When hexagonal Hf₃O₅ (space group P6₃/mmc) is calculated with r2SCAN meta-GGA, the formation energy is -3.3 eV/atom.